At the LC-ωPBE-D3(BJ)/SMD//B3LYP-D4 level, the aqueous cleavage of the Si-Br bond of Si(SiH3)3-Br (a cluster model of silicon after a halogen's etch) by water (helped by F⁻) (3 further explicit waters, etchant at 1 mol/L, associative path) (remark: this method missed its lab check; in ωB97M-V/SMD it lies below a neighboring minimum, so is no barrier from that side) shows a ΔG_TS2 (Si-Br breaking + 2 H transfers, T = 25 °C, relative to the free reactants) of 8.1 kJ mol⁻¹.
At the ωB97M-V/SMD//B3LYP-D4 level, Ge-Si bond breaking by HCl(aq) in SiGe modeled as a Ge(SiH3)(OH)2-SiH3 cluster (3 further explicit waters, etchant at 1 mol/L, its parts already together, direct path with no adduct) (remark: this method missed its lab check; in ωB97M-V/SMD it lies below a neighboring minimum, so is no barrier from that side) shows a free energy of the second transition state (2 hydrogen transfers) with respect to the isolated reactants at 25 °C of 132.4 kJ mol⁻¹.